Calculated properties

[r2SCAN+rVV10] Si-K-Ge-O glass (cation ratio Si:K:Ge = 50:30:20) (remark: a learned potential made the glass; the cells have voids; this method failed its lab check; its conductivities tend to be low): AF thermal conductivity at 600 K = 0.641 W/m-K